Computed values

[revPBE] cubic GaAl3N4 (space group P-43m): lowest zone-center optical phonon frequency (negative if imaginary) = 238.3 cm-1
[PET-OMat-S+D3(BJ) (machine-learned potential)] orthorhombic Al5B2P7 (space group Imm2): lowest zone-center optical phonon frequency (negative if imaginary) = 87.75 cm-1
[PET-MAD-S 1.6 (machine-learned potential)] Al2PSb (space group R3m), -1.6% biaxial strain in the (0001) plane: lowest zone-center optical phonon frequency (negative if imaginary) = 74.90 cm-1
[optB88-vdW] tetragonal ZnSnSb2 (space group P-4m2): lowest zone-center optical phonon frequency (negative if imaginary) = 51.75 cm-1
[LDA] orthorhombic In2GaNAs2 (space group Imm2): lowest zone-center optical phonon frequency (negative if imaginary) = 45.84 cm-1
[MACE-MPA-0 (machine-learned potential)] Hf2NbCN2 (space group I4mm): lowest zone-center optical phonon frequency (negative if imaginary) = 100.8 cm-1
[SevenNet-0 (machine-learned potential)] hexagonal MnNi2Sb (space group P6_3/mmc): lowest zone-center optical phonon frequency (negative if imaginary) = 28.50 cm-1
[r²SCAN] monoclinic In3Al2P4Sb (space group Cm): lowest zone-center optical phonon frequency (negative if imaginary) = 59.22 cm-1
[MACE-MPA-0 (machine-learned potential)] orthorhombic Pb2SbNbO6 (space group Pmm2): lowest zone-center optical phonon frequency (negative if imaginary) = -182.6 cm-1
[GGA-PBEsol] trigonal YScAlN3 (space group P3m1): lowest zone-center optical phonon frequency (negative if imaginary) = 146.5 cm-1
[PBE+D3(BJ)] InGaS2 (space group P-6m2): lowest zone-center optical phonon frequency (negative if imaginary) = 18.09 cm-1
[PW91] fluorite-type CoSi2 (space group Fm-3m), at 6 GPa: lowest zone-center optical phonon frequency (negative if imaginary) = 340.6 cm-1
[GGA-PBEsol] hexagonal NaHgP (space group P6_3mc): lowest zone-center optical phonon frequency (negative if imaginary) = 19.91 cm-1
[GGA-PBEsol] orthorhombic Ga2AlAs3 (space group Imm2), +1.6% [010] uniaxial strain, lateral dimensions fixed: lowest zone-center optical phonon frequency (negative if imaginary) = 75.47 cm-1
[MACE-MPA-0 (machine-learned potential)] rhombohedral MgHgSeTe (space group R3m), -3% [1-100] uniaxial strain: lowest zone-center optical phonon frequency (negative if imaginary) = 36.32 cm-1
[PET-OMat-S (machine-learned potential)] monoclinic MgAlPO5 (space group P2_1/c), +1.12% shear deformation between [010] and [001]: lowest zone-center optical phonon frequency (negative if imaginary) = 82.38 cm-1
[r²SCAN] B2 CoAl (space group Pm-3m), +0.5% biaxial strain in the (110) plane: lowest zone-center optical phonon frequency (negative if imaginary) = 338.2 cm-1
[GGA-PBEsol] MnNbO4 (space group Cmmm) (remark: not the ground state): lowest zone-center optical phonon frequency (negative if imaginary) = 82.72 cm-1
[MACE-MPA-0 (machine-learned potential)] trigonal CdHgBe2S4 (space group P3m1): lowest zone-center optical phonon frequency (negative if imaginary) = 34.18 cm-1
[MACE-MPA-0 (machine-learned potential)] monoclinic CrMnV2O8 (space group C2/m): lowest zone-center optical phonon frequency (negative if imaginary) = -87.33 cm-1
[SevenNet-0 (machine-learned potential)] rhombohedral LaGaO3 (space group R-3c): lowest zone-center optical phonon frequency (negative if imaginary) = 19.82 cm-1
[PET-OMat-S (machine-learned potential)] monoclinic Ru6CoNiSi4 (space group Pm): lowest zone-center optical phonon frequency (negative if imaginary) = 118.7 cm-1
[GGA-PBE] rhombohedral CsLiClBr (space group R3m) (remark: doubtful): lowest zone-center optical phonon frequency (negative if imaginary) = -76.56 cm-1
[GGA-PBE] cubic perovskite SrNbO3: lowest zone-center optical phonon frequency (negative if imaginary) = 89.85 cm-1